r²SCAN+rVV10 gives amorphous silver-germanium-tellurium-sulfur (15 at.% Ag, 9 at.% Ge, 56 at.% Te and 20 at.% S) (remark: a learned potential made the glass) a density of 5.629 g/cm³, an E-modulus of 26.0 GPa, an average coordination number of 3.20, a mean bond distance of 2.710 Å and a formation energy per atom of 0.0101 eV/atom.
r²SCAN+rVV10 predicts that amorphous Al-Zr-La-O (cation ratio Al:Zr:La = 62:21:17) (remark: a learned potential made the glass) has a density of 4.319 g/cm³, an E-modulus of 117 GPa, a mean cationic coordination number ⟨CN⟩ of 5.23, a mean bond distance of 2.037 Å and a formation energy per atom of -3.42 eV/atom.
r²SCAN+rVV10 gives amorphous Zn-Ga-O (cation ratio Zn:Ga = 72:28) (remark: a learned potential made the glass) a density of 5.351 g/cm³, an E-modulus of 86.5 GPa, a mean cationic coordination number ⟨CN⟩ of 4.20, a mean bond distance of 1.951 Å and a formation energy per atom of -1.68 eV/atom.
r²SCAN+rVV10 gives amorphous Zr-Ta-Nb-O (cation ratio Zr:Ta:Nb = 53:32:15) (remark: a learned potential made the glass) a density of 6.191 g/cm³, an E-modulus of 112 GPa, a mean cationic coordination number ⟨CN⟩ of 6.18, a mean bond distance of 2.065 Å and a formation energy per atom of -3.33 eV/atom.
r²SCAN+rVV10 gives amorphous Al-Si-K-Ca-O (cation ratio Al:Si:K:Ca = 39:30:21:10) (remark: a learned potential made the glass) a density of 2.554 g/cm³, an E-modulus of 67.6 GPa, a mean cationic coordination number ⟨CN⟩ of 5.00, a mean bond distance of 2.165 Å and a formation energy per atom of -3.04 eV/atom.
r²SCAN+rVV10 gives amorphous Si/W-doped SnO2 (12 cation % Si and 8 cation % W) (remark: a learned potential made the glass) a density of 6.204 g/cm³, an E-modulus of 120 GPa, a mean cationic coordination number ⟨CN⟩ of 5.62, a mean bond distance of 2.012 Å and a formation energy per atom of -1.90 eV/atom.
r²SCAN+rVV10 gives amorphous Zn-In-Hf-Mg-O (cation ratio Zn:In:Hf:Mg = 55:29:8:8) (remark: a learned potential made the glass) a density of 6.272 g/cm³, an E-modulus of 103 GPa, a mean cationic coordination number ⟨CN⟩ of 4.79, a mean bond distance of 2.059 Å and a formation energy per atom of -1.92 eV/atom.
a learned potential gives amorphous Si21.3Y9.9Al6.9O50.1N11.8 a density of 3.358 g/cm³, an atomic number density of 76.84 atoms/nm³ and a mean cationic coordination number of 4.704.
r²SCAN predicts that amorphous Ni51Ti28W15Si6 (remark: a learned potential made the glass) has a density of 9.246 g/cm³, an average coordination number of 12.4, a mean bond distance of 2.649 Å and a formation energy per atom of -0.210 eV/atom.
r²SCAN+rVV10 predicts that amorphous Ti-Ta-Lu-O (cation ratio Ti:Ta:Lu = 56:37:7) (remark: a learned potential made the glass) has a density of 5.917 g/cm³, an E-modulus of 96.7 GPa, a mean cationic coordination number ⟨CN⟩ of 5.68, a mean bond distance of 1.970 Å and a formation energy per atom of -3.21 eV/atom.
r²SCAN+rVV10 predicts that amorphous Si20Se50Te30 (remark: a learned potential made the glass) has a density of 4.237 g/cm³, an E-modulus of 13.9 GPa, an average coordination number of 2.44, a mean bond distance of 2.430 Å and a formation energy per atom of -0.195 eV/atom.
r²SCAN+rVV10 gives amorphous Al19.3Hf19.3O49.1N12.3 (remark: a learned potential made the glass) a density of 6.874 g/cm³, an E-modulus of 156 GPa, a mean cationic coordination number ⟨CN⟩ of 5.25, a mean bond distance of 1.992 Å and a formation energy per atom of -3.04 eV/atom.
r²SCAN+rVV10 predicts that amorphous (Ti0.47Hf0.3Zr0.23)O2 (remark: a learned potential made the glass) has a density of 6.032 g/cm³, an E-modulus of 136 GPa, a mean cationic coordination number ⟨CN⟩ of 6.13, a mean bond distance of 2.043 Å and a formation energy per atom of -3.51 eV/atom.
r²SCAN+rVV10 predicts that amorphous (Al0.4Ga0.38In0.22)2O3 (remark: a learned potential made the glass) has a density of 4.918 g/cm³, an E-modulus of 128 GPa, a mean cationic coordination number ⟨CN⟩ of 4.81, a mean bond distance of 1.927 Å and a formation energy per atom of -2.44 eV/atom.
r²SCAN+rVV10 gives amorphous Al-Si-Ca-O (cation ratio Al:Si:Ca = 53:35:12) (remark: a learned potential made the glass) a density of 2.774 g/cm³, an E-modulus of 105 GPa, a mean cationic coordination number ⟨CN⟩ of 4.56, a mean bond distance of 1.855 Å and a formation energy per atom of -3.14 eV/atom.
r²SCAN+rVV10 gives amorphous silicon-arsenic-selenium (13 at.% Si, 31 at.% As and 56 at.% Se) (remark: a learned potential made the glass) a density of 3.955 g/cm³, an E-modulus of 13.1 GPa, an average coordination number of 2.57, a mean bond distance of 2.380 Å and a formation energy per atom of -0.175 eV/atom.
r²SCAN+rVV10 gives amorphous Al oxynitride with 30% N (remark: a learned potential made the glass) a density of 3.106 g/cm³, an E-modulus of 185 GPa, a mean cationic coordination number ⟨CN⟩ of 4.27, a mean bond distance of 1.830 Å and a formation energy per atom of -2.60 eV/atom.
r²SCAN+rVV10 predicts that amorphous Si23B16.7O38.6N21.7 (remark: a learned potential made the glass) has a density of 2.274 g/cm³, an E-modulus of 87.1 GPa, a mean cationic coordination number ⟨CN⟩ of 3.53, a mean bond distance of 1.581 Å and a formation energy per atom of -2.04 eV/atom.
r²SCAN+rVV10 gives amorphous As29Ge23S24Se24 (remark: a learned potential made the glass) a density of 3.993 g/cm³, an E-modulus of 23.0 GPa, an average coordination number of 2.73, a mean bond distance of 2.374 Å and a formation energy per atom of -0.116 eV/atom.
r²SCAN+rVV10 predicts that amorphous Ti-Ba-O (cation ratio Ti:Ba = 51:49) (remark: a learned potential made the glass) has a density of 4.674 g/cm³, an E-modulus of 58.8 GPa, a mean cationic coordination number ⟨CN⟩ of 6.21, a mean bond distance of 2.421 Å and a formation energy per atom of -3.35 eV/atom.
r²SCAN+rVV10 predicts that amorphous IZO (In:Zn = 73:27) (remark: a learned potential made the glass) has a density of 6.569 g/cm³, an E-modulus of 99.7 GPa, a mean cationic coordination number ⟨CN⟩ of 5.20, a mean bond distance of 2.117 Å and a formation energy per atom of -1.71 eV/atom.
r²SCAN+rVV10 gives amorphous In-Zn-Si-Sn-O (cation ratio In:Zn:Si:Sn = 54:34:6:6) (remark: a learned potential made the glass) a density of 6.213 g/cm³, an E-modulus of 99.4 GPa, a mean cationic coordination number ⟨CN⟩ of 5.04, a mean bond distance of 2.076 Å and a formation energy per atom of -1.80 eV/atom.
r²SCAN predicts that iron-nickel-boron glass (59 at.% Fe, 26 at.% Ni and 15 at.% B) (remark: a learned potential made the glass) has a density of 7.744 g/cm³, an average coordination number of 12.2, a mean bond distance of 2.474 Å and a formation energy per atom of 0.0251 eV/atom.
r²SCAN+rVV10 predicts that amorphous La-doped HfO2 (14 cation % La) (remark: a learned potential made the glass) has a density of 8.985 g/cm³, an E-modulus of 141 GPa, a mean cationic coordination number ⟨CN⟩ of 6.53, a mean bond distance of 2.167 Å and a formation energy per atom of -3.76 eV/atom.